DFT results

TASK on r2SCAN geometries gives crystalline InGaZnO4 (R3m) at a substitutional Sc doping level of 3.1×10²¹/cm³ (In-site fraction 25%) (crystal with Ga and Zn in separate layers, periodic array of neutral dopants, at the undoped r2SCAN lattice, no spin-orbit coupling) (remark: not checked against measurements) a mean energy of the Sc d level in the conduction band (above the valence band edge) of 5.56 eV, a bottom of the Sc d level in the conduction band (above the valence band edge) of 5.06 eV, a top of the Sc d level in the conduction band (above the valence band edge) of 6.37 eV, a filling of the Sc d level in the conduction band of 0.0 % and a share on Sc of the Sc d level in the conduction band of 77 %.